Calculated properties

PET-OMat-S (machine-learned potential) gives HgZnNa2As2 (P-4m2, No. 115) a ΔH_mix relative to NaZnAs (P4/nmm) and NaHgAs (P4/nmm) of 31.33 meV/atom.